Simulation summary

TlUV2O8 (P-3m1) was studied in HSE06 hybrid DFT, where its computed Eg^dir equals 3.37 eV.
Ba6Bi3Sb (P2_1/c, monoclinic) was studied in HSE06 hybrid DFT, where its computed Eg^dir equals 1.04 eV, its computed Eg^SOC equals 0.70 eV and its computed lowest direct bandgap including spin-orbit interaction equals 0.70 eV.
Within HSE06 hybrid DFT, CsRb2CuO2 (Pnnm, orthorhombic) is found to have a computed Eg^dir of 3.08 eV and a computed Eg^SOC of 3.02 eV.
Ag2SeF6 (P42/mnm) was studied in HSE06 hybrid DFT, where its computed Eg^dir equals 4.53 eV and its computed Eg^SOC equals 4.12 eV.